DFT results

crystal  symmetry  system  functional  result
Mg$_{2}$Sc$_{2}$Co  I4/mmm  under 4 GPa  PBEsol+DMFT  largest screened d-shell local moment in the paramagnetic phase 0.363 μ_B; max. instantaneous d moment 1.435 μ_B; m*/m$_{band}$ 1.341
VSn$_{2}$PtTe$_{8}$  P3m1  -  PBEsol+DMFT  largest screened d-shell local moment in the paramagnetic phase 2.351 μ_B; max. instantaneous d moment 2.745 μ_B
CoAu3C6N6  P-31m  -  PBEsol+DMFT  largest screened d-shell local moment in the paramagnetic phase 0.048 μ_B; max. instantaneous d moment 1.261 μ_B
Ni$_{2}$Cu$_{4}$Al  R3m  -  PBEsol+DMFT  largest screened d-shell local moment in the paramagnetic phase 0.230 μ_B; max. instantaneous d moment 1.001 μ_B; m*/m$_{band}$ 1.536
VRh3  Pm-3m  -  PBEsol+DMFT  largest screened d-shell local moment in the paramagnetic phase 0.105 μ_B; max. instantaneous d moment 1.857 μ_B; m*/m$_{band}$ 1.198
TaCo$_{6}$Cu  P4/mmm  [001] axis strained by +3%, remaining dimensions unchanged  PBEsol+DMFT  largest screened d-shell local moment in the paramagnetic phase 0.977 μ_B; max. instantaneous d moment 1.653 μ_B; m*/m$_{band}$ 2.217
Ta5VCo10  Immm  -1.5% biaxial strain in the (001) plane  PBEsol+DMFT  largest screened d-shell local moment in the paramagnetic phase 0.451 μ_B; max. instantaneous d moment 1.859 μ_B; m*/m$_{band}$ 1.411
Sc$_{3}$Ni  Cmcm  -  PBEsol+DMFT  largest screened d-shell local moment in the paramagnetic phase 0.053 μ_B; max. instantaneous d moment 1.019 μ_B; m*/m$_{band}$ 1.023
HfNb$_{3}$O$_{8}$  R$\bar{3}$m  fixed HfZr$_{3}$O$_{8}$ cell  PBEsol+DMFT  largest screened d-shell local moment in the paramagnetic phase 0.925 μ_B; max. instantaneous d moment 1.481 μ_B
TaVB$_{4}$  Pmma  -  PBEsol+DMFT  largest screened d-shell local moment in the paramagnetic phase 0.274 μ_B; max. instantaneous d moment 1.809 μ_B; m*/m$_{band}$ 1.207
TiSn$_{2}$Se$_{6}$  R$\bar{3}$  fixed TiSn$_{2}$S$_{6}$ cell  PBEsol+DMFT  largest screened d-shell local moment in the paramagnetic phase 0.084 μ_B; max. instantaneous d moment 1.442 μ_B; m*/m$_{band}$ 1.056
PdPt2Sb2  R-3m  -  PBEsol+DMFT  largest screened d-shell local moment in the paramagnetic phase 0.000 μ_B; max. instantaneous d moment 0.709 μ_B; m*/m$_{band}$ 1.006